compound  symmetry  functional  mass per unit volume [g/cm3]  mean distance to the closest neighbouring atom [angstrom]  length of lattice vector a [angstrom]  average distance from the Co site to its 12 nearest neighbors [angstrom]
Co3Ge  Pm-3m, No. 221  DFT (PBEsol)  9.533  2.486  3.516  2.486